C₃₀H₂₈N₂O₄ in P1̄ | r2SCAN+rVV10 shifted to the HSE06 gap | optical absorption edge at 1 μm⁻¹ (direct transitions only): 3.67 eV | calculated absorption onset relative to the band gap: 0.14 eV | optical absorption edge at 10 μm⁻¹ (direct transitions only): 4.57 eV | α at 589 nm (direct transitions only): 0.00 per μm | ideal solar cell efficiency η (thickness L = 0.5 μm, direct absorption): 0.5 %
MgIBr in P2₁/m | r2SCAN+rVV10 shifted to the HSE06 gap | optical absorption edge at 1 μm⁻¹ (direct transitions only): 4.90 eV | calculated absorption onset relative to the band gap: 0.31 eV | optical absorption edge at 10 μm⁻¹ (direct transitions only): 5.64 eV | α at 589 nm (direct transitions only): 0.00 per μm | ideal solar cell efficiency η (thickness L = 0.5 μm, direct absorption): 0.0 %
LiZnP₃O₉ in P2₁2₁2₁ | r2SCAN shifted to the HSE06 gap | optical absorption edge at 1 μm⁻¹ (direct transitions only): 8.13 eV | calculated absorption onset relative to the band gap: 0.76 eV | optical absorption edge at 10 μm⁻¹ (direct transitions only): 9.02 eV | α at 589 nm (direct transitions only): 0.00 per μm | ideal solar cell efficiency η (thickness L = 0.5 μm, direct absorption): 0.0 %
KZn₂(HPO₄)(PO₄) in P1̄ | r2SCAN shifted to the HSE06 gap | optical absorption edge at 1 μm⁻¹ (direct transitions only): 6.87 eV | calculated absorption onset relative to the band gap: 0.84 eV | optical absorption edge at 10 μm⁻¹ (direct transitions only): 7.50 eV | α at 589 nm (direct transitions only): 0.00 per μm | ideal solar cell efficiency η (thickness L = 0.5 μm, direct absorption): 0.0 %
Sr₅Mn₃O₁₂F in P6₃/m | r2SCAN+U shifted to the HSE06 gap | optical absorption edge at 1 μm⁻¹ (direct transitions only): 3.57 eV | calculated absorption onset relative to the band gap: 0.00 eV | optical absorption edge at 10 μm⁻¹ (direct transitions only): 3.74 eV | α at 589 nm (direct transitions only): 0.00 per μm | ideal solar cell efficiency η (thickness L = 0.5 μm, direct absorption): 1.0 %
rubidium calcium carbonate fluoride (RbCa(CO₃)F) in P6̄2m | r2SCAN shifted to the HSE06 gap | optical absorption edge at 1 μm⁻¹ (direct transitions only): 7.92 eV | calculated absorption onset relative to the band gap: 1.72 eV | optical absorption edge at 10 μm⁻¹ (direct transitions only): 8.54 eV | α at 589 nm (direct transitions only): 0.00 per μm | ideal solar cell efficiency η (thickness L = 0.5 μm, direct absorption): 0.0 %
C₂₆H₃₂N₄NiO₄P₂S₄ in P1̄ | r2SCAN+rVV10 shifted to the HSE06 gap | optical absorption edge at 1 μm⁻¹ (direct transitions only): 4.14 eV | calculated absorption onset relative to the band gap: 0.45 eV | optical absorption edge at 10 μm⁻¹ (direct transitions only): 4.68 eV | α at 589 nm (direct transitions only): 0.00 per μm | ideal solar cell efficiency η (thickness L = 0.5 μm, direct absorption): 0.0 %
PbLaO₂(NO₃) in Cm | r2SCAN+rVV10 shifted to the HSE06 gap | optical absorption edge at 1 μm⁻¹ (direct transitions only): 3.49 eV | calculated absorption onset relative to the band gap: 0.14 eV | optical absorption edge at 10 μm⁻¹ (direct transitions only): 3.81 eV | α at 589 nm (direct transitions only): 0.00 per μm | ideal solar cell efficiency η (thickness L = 0.5 μm, direct absorption): 1.2 %
Rb₂IBr in R3̄m | r2SCAN+rVV10 shifted to the HSE06 gap | optical absorption edge at 1 μm⁻¹ (direct transitions only): 4.93 eV | calculated absorption onset relative to the band gap: 0.05 eV | optical absorption edge at 10 μm⁻¹ (direct transitions only): 5.98 eV | α at 589 nm (direct transitions only): 0.00 per μm | ideal solar cell efficiency η (thickness L = 0.5 μm, direct absorption): 0.0 %
SrB4S7 in Pmn21 | r2SCAN shifted to the HSE06 gap | optical absorption edge at 1 μm⁻¹ (direct transitions only): 4.12 eV | calculated absorption onset relative to the band gap: 0.25 eV | optical absorption edge at 10 μm⁻¹ (direct transitions only): 4.38 eV | α at 589 nm (direct transitions only): 0.00 per μm | ideal solar cell efficiency η (thickness L = 0.5 μm, direct absorption): 0.0 %
trirutile cobalt tantalate | r2SCAN+U shifted to the HSE06 gap | optical absorption edge at 1 μm⁻¹ (direct transitions only): 3.98 eV | calculated absorption onset relative to the band gap: 0.04 eV | optical absorption edge at 10 μm⁻¹ (direct transitions only): 4.49 eV | α at 589 nm (direct transitions only): 0.00 per μm | ideal solar cell efficiency η (thickness L = 0.5 μm, direct absorption): 0.0 %
BaSr(SO₄)₂ in P3̄m1 | r2SCAN shifted to the HSE06 gap | optical absorption edge at 1 μm⁻¹ (direct transitions only): 7.98 eV | calculated absorption onset relative to the band gap: 1.20 eV | optical absorption edge at 10 μm⁻¹ (direct transitions only): 8.80 eV | α at 589 nm (direct transitions only): 0.00 per μm | ideal solar cell efficiency η (thickness L = 0.5 μm, direct absorption): 0.0 %
Ca₂ZnF₆ in P2₁/c | r2SCAN shifted to the HSE06 gap | optical absorption edge at 1 μm⁻¹ (direct transitions only): 9.12 eV | calculated absorption onset relative to the band gap: 1.16 eV | optical absorption edge at 10 μm⁻¹ (direct transitions only): 9.57 eV | α at 589 nm (direct transitions only): 0.00 per μm | ideal solar cell efficiency η (thickness L = 0.5 μm, direct absorption): 0.0 %
ScIn3F6 in I4/m | r2SCAN shifted to the HSE06 gap | optical absorption edge at 1 μm⁻¹ (direct transitions only): 3.46 eV | calculated absorption onset relative to the band gap: 0.78 eV | optical absorption edge at 10 μm⁻¹ (direct transitions only): 3.91 eV | α at 589 nm (direct transitions only): 0.00 per μm | ideal solar cell efficiency η (thickness L = 0.5 μm, direct absorption): 1.0 %
NaBi₂Cl₇ in P1̄ | r2SCAN shifted to the HSE06 gap + spin-orbit coupling | optical absorption edge at 1 μm⁻¹ (direct transitions only): 3.64 eV | calculated absorption onset relative to the band gap: 0.17 eV | optical absorption edge at 10 μm⁻¹ (direct transitions only): 3.69 eV | α at 589 nm (direct transitions only): 0.00 per μm | ideal solar cell efficiency η (thickness L = 0.5 μm, direct absorption): 0.7 %
CdCl2-type manganese chloride | r2SCAN+U+rVV10 shifted to the HSE06 gap | optical absorption edge at 1 μm⁻¹ (direct transitions only): 5.79 eV | calculated absorption onset relative to the band gap: 1.12 eV | optical absorption edge at 10 μm⁻¹ (direct transitions only): 6.50 eV | α at 589 nm (direct transitions only): 0.00 per μm | ideal solar cell efficiency η (thickness L = 0.5 μm, direct absorption): 0.0 %
LiGdP₂S₆ in P1̄ | r2SCAN shifted to the HSE06 gap | optical absorption edge at 1 μm⁻¹ (direct transitions only): 3.36 eV | calculated absorption onset relative to the band gap: 0.10 eV | optical absorption edge at 10 μm⁻¹ (direct transitions only): 4.13 eV | α at 589 nm (direct transitions only): 0.00 per μm | ideal solar cell efficiency η (thickness L = 0.5 μm, direct absorption): 1.9 %
TlPb₂YCl₈ in P2/m | r2SCAN+rVV10 shifted to the HSE06 gap | optical absorption edge at 1 μm⁻¹ (direct transitions only): 4.49 eV | calculated absorption onset relative to the band gap: 0.47 eV | optical absorption edge at 10 μm⁻¹ (direct transitions only): 4.94 eV | α at 589 nm (direct transitions only): 0.00 per μm | ideal solar cell efficiency η (thickness L = 0.5 μm, direct absorption): 0.0 %
BiCmV2O8 in I-4m2 | r2SCAN shifted to the HSE06 gap | optical absorption edge at 1 μm⁻¹ (direct transitions only): 4.65 eV | calculated absorption onset relative to the band gap: 0.49 eV | optical absorption edge at 10 μm⁻¹ (direct transitions only): 4.73 eV | α at 589 nm (direct transitions only): 0.00 per μm | ideal solar cell efficiency η (thickness L = 0.5 μm, direct absorption): 0.0 %
SrGaO2Cl in C2/m | r2SCAN shifted to the HSE06 gap | optical absorption edge at 1 μm⁻¹ (direct transitions only): 5.56 eV | calculated absorption onset relative to the band gap: 0.46 eV | optical absorption edge at 10 μm⁻¹ (direct transitions only): 6.00 eV | α at 589 nm (direct transitions only): 0.00 per μm | ideal solar cell efficiency η (thickness L = 0.5 μm, direct absorption): 0.0 %
ilmenite-type lithium tantalate | r2SCAN shifted to the HSE06 gap | optical absorption edge at 1 μm⁻¹ (direct transitions only): 6.20 eV | calculated absorption onset relative to the band gap: 0.10 eV | optical absorption edge at 10 μm⁻¹ (direct transitions only): 6.32 eV | α at 589 nm (direct transitions only): 0.00 per μm | ideal solar cell efficiency η (thickness L = 0.5 μm, direct absorption): 0.0 %
Cs₃Rb₂NpF₉ in P3̄m1 | r2SCAN shifted to the HSE06 gap | optical absorption edge at 1 μm⁻¹ (direct transitions only): 6.24 eV | calculated absorption onset relative to the band gap: 2.04 eV | optical absorption edge at 10 μm⁻¹ (direct transitions only): 8.16 eV | α at 589 nm (direct transitions only): 0.00 per μm | ideal solar cell efficiency η (thickness L = 0.5 μm, direct absorption): 0.0 %
C₆H₃Br₃O₂ in P2₁2₁2₁ | r2SCAN+rVV10 shifted to the HSE06 gap | optical absorption edge at 1 μm⁻¹ (direct transitions only): 4.46 eV | calculated absorption onset relative to the band gap: 0.26 eV | optical absorption edge at 10 μm⁻¹ (direct transitions only): 4.57 eV | α at 589 nm (direct transitions only): 0.00 per μm | ideal solar cell efficiency η (thickness L = 0.5 μm, direct absorption): 0.0 %
Y2Mn3Sb3O14 in C2/m | r2SCAN+U shifted to the HSE06 gap | optical absorption edge at 1 μm⁻¹ (direct transitions only): 3.33 eV | calculated absorption onset relative to the band gap: 0.52 eV | optical absorption edge at 10 μm⁻¹ (direct transitions only): 5.22 eV | α at 589 nm (direct transitions only): 0.00 per μm | ideal solar cell efficiency η (thickness L = 0.5 μm, direct absorption): 2.1 %